First-principles data

When the etch step (*NH)3SiF + HF(g) + NH3(g) → (*NH)2SiF2 + *NH2 + NH3(g) (HF breaking the Si-N back bond, with NH3 as the proton's relay; NH in place of three of the site's O neighbours) on α-cristobalite SiO2(101) with 4.9 single silanols per nm² (1.63 nm² cell) is calculated with r²SCAN+rVV10 (remark: not checked against measurements; a proton is already shared or passed in the adsorbed state), the co-adsorption energy of both molecules before reaction (negative if bound) is -1.61 eV. When the etch step (*N)2SiF2 + HF(g) + HF(g) → (*N)SiF3 + *NH + HF(g) (HF breaking the Si-N back bond, with a second HF as the proton's relay; once the site has reacted with 1 HF) on β-Si3N4(10-10) with NH2 and NH coverages of 4.5 and 4.5 nm⁻² (1.32 nm² supercell) is calculated with rev-vdW-DF2//r²SCAN+rVV10 (remark: not checked against measurements; a proton is already shared or passed in the adsorbed state), the co-adsorption energy of both molecules before reaction (negative if bound) is -1.85 eV.